First-principles data

We ran PBEsol on Li15Mg9Pd11AgSn12 [P3m1] and found that its formation energy per atom is -0.59 eV atom⁻¹.

We ran r²SCAN on Ni6Pd [R-3, rhombohedral] and found that its formation energy per atom is 0.03 eV atom⁻¹.

We ran r²SCAN on CuFe4AlS8 [R3m] and found that its formation energy per atom is -0.61 eV atom⁻¹.

We ran r²SCAN+U on CuReO4 [I-4] and found that its formation energy per atom is -1.50 eV atom⁻¹.

When SnGe5Si4 [P21] is calculated with HSE06, the formation energy per atom is 0.05 eV atom⁻¹.

When Sc3TiCo4 [Im-3m, cubic] is calculated with r²SCAN, the formation energy per atom is -0.32 eV atom⁻¹.

We ran r²SCAN+rVV10 on molybdenum trioxide [Amm2, orthorhombic] and found that its formation energy per atom is -2.06 eV atom⁻¹. In experiments on MoO3 (orthorhombic MoO3 type, Pnma), the formation enthalpy is -180.3 kcal/mol (298 K).

When IrCdBi [F-43m] is calculated with r²SCAN+rVV10, the formation energy per atom is 0.09 eV atom⁻¹.

We ran r²SCAN on Al2Si2O7 [Fdd2, orthorhombic] and found that its formation energy per atom is -3.11 eV atom⁻¹. As measured, Al2Si2O7 (metakaolinite) has a formation enthalpy of -3341 kJ/mol, or -3.1481 eV/atom (298 K).

We ran r²SCAN+rVV10 on ZnCo2Se4 [Fd-3m, cubic] and found that its formation energy per atom is -0.47 eV atom⁻¹.

When Be3Ta2N4 [P-6m2, hexagonal] is calculated with r²SCAN, the formation energy per atom is -1.24 eV atom⁻¹.

We ran r²SCAN on RaTcO3 [Pm-3m, cubic] and found that its formation energy per atom is -2.30 eV atom⁻¹.